Calculated properties

GGA-PBEsol predicts that F₅KLiORbTi (space group Imm2) (remark: doubtful) has a mean electron mass of 8.09 electron masses.